As₈GaO₃₂Sc₇(210) slab [P4̄m2, #115] by r2SCAN => E_surf 0.86 J m-2
Ca₃Sc₄O₉ (calcium scandium oxide) [C2/m, #12], (001) face by r2SCAN => E_surf 1.26 J m-2
SrAs (strontium arsenide) [P6̄2m, #189], (101̄1) face by r2SCAN => E_surf 0.76 J m-2
Fe₂As (iron arsenide) [Amm2, #38], (120) face by r2SCAN => E_surf 0.64 J m-2
CaLuSi2 [P21/m], (10-1) surface by r2SCAN => E_surf 1.19 J m-2
AcO [F-43m], (211) surface by r2SCAN+rVV10 (remark: may be polar) => E_surf 0.45 J m-2
CaCoAlO₄ (calcium cobalt aluminum oxide) [Pnma, #62], (110) face, spin-paired calculation by r2SCAN => E_surf 2.01 J m-2
B19 MoPt(001) slab by r2SCAN => E_surf 2.38 J m-2
Tm₃AlO₆ (thulium aluminum oxide) [R3̄, #148], (112̄0) face by r2SCAN => E_surf 1.65 J m-2
NaAgCl₂ (sodium silver chloride) [R3̄m, #166], (101̄7) face by r2SCAN => E_surf 0.29 J m-2
MnCr2O5 [Cmcm], (100) surface by r2SCAN+rVV10 => E_surf 1.33 J m-2
Ba₃Si₂Te₆(011̄2) slab [R3̄c, #167] by r2SCAN (remark: may be polar) => E_surf 0.43 J m-2